DFT results

Hf$_2$NbGa (P4/mmm, No. 123)
functional: DFT (PBEsol)
compression modulus: 130 GPa

Mg2SiGeP3Bi (P1)
functional: DFT (PBEsol)
compression modulus: 57 GPa

LiCuIn$_2$Te$_2$Se$_2$ (Fmm2, No. 42)
functional: PBE0-1/3
compression modulus: 42 GPa

YPdZnGe$_2$ (I$\bar{4}$m2, No. 119)
functional: MACE-MPA-0 (machine-learned potential)
compression modulus: 97 GPa